Q: What does HSE06+D3(BJ)//r2SCAN+rVV10 give for a 4-atom Zn cluster on bare Si(100), with buckled dimers (p(2×2)) (lowest form found, unreacted with the surface) (remark: the same calculation in r2SCAN+rVV10 missed its lab check)?
A: The per-atom dissociation energy of the supported cluster into isolated adatoms is 0.22 eV, the per-atom atomization energy of the supported cluster, to free atoms and the bare surface is 1.53 eV and the dissociation energy into adsorbed 2-atom and 2-atom clusters is 0.23 eV.